Computed values

With DFT (LDA), we obtain for 2H-NbSe<sub>2</sub> [P6<sub>3</sub>/mmc] ([11-20] axis strained uniaxially by -1%) an electronic density of states near the Fermi level (within about 0.2 eV) of 0.927 states/eV per atom, an E<sub>strained</sub> − E<sub>unstrained</sub> of 0.878 meV atom⁻¹ and a σ (uniaxial, tension positive) of -1.347 GPa.